At the RPBE level, a Si dangling bond (backed by three Si, a centre of the Pb family) near the interface of SiO2 on strained Si0.75Ge0.25(110), lattice-matched in-plane to Si (0.9 Å into the Si0.75Ge0.25 from interface 1, total charge 0, reaction: Si• + H2S → Si-SH + H) (remark: one path at one site in one model; the bonds that change differ from those named; the released atom ends up bonded, not free; the products have a lower arrangement; not checked against measurements) shows an energy of the final state relative to the neutral dangling bond alone and H2S in the gas of 1.31 eV.
According to LAK on r2SCAN geometries, an In atom (bonded to 5 O; 3.49 Å from the defect) at an O vacancy (charge +2; the missing O was bonded to 4 In; nearest metals In at 2.2 Å, In at 2.4 Å, In at 2.5 Å, In at 2.8 Å and Zn at 3.3 Å) in amorphous In-Ga-Zn oxide (In:Ga:Zn = 3:1:1) (remark: such values missed their lab check, which had only other elements; a learned potential made the glass; includes a lasting rearrangement of the glass) has a quadrupole coupling C_Q of ¹¹⁵In of -350 MHz.